Calculated properties

Formula & Space group & Case & Functional & Remark & Isotropic hyperfine coupling constant of ⁶⁷Zn [MHz] & Axial component (A∥ − A$_{iso}$)/2 of the ⁶⁷Zn hyperfine tensor [MHz] \\
\hline
IGZO & P2/m & interstitial F (F$_{i}$), Ga and Zn ordered in rows, charge +2, spin 3/2, about Cs symmetry, nucleus: Zn with 5 O at 1.95 to 2.24 Å, 4.98 Å from the atom with the most spin, mean of 2 alike & r2SCAN on HSE06 geometries & the isotropic part lacks core polarization & -7.80 & 0.90 \\
zinc oxide & - & Mn replacing Zn (Mn$_{Zn}$), charge +1, spin 2, about Cs symmetry, nucleus: Zn with 4 O at 1.95 to 2.02 Å, 3.26 Å from the atom with the most spin, mean of 2 alike & PBEsol on HSE06 geometries & the isotropic part lacks core polarization & 3.18 & 0.25 \\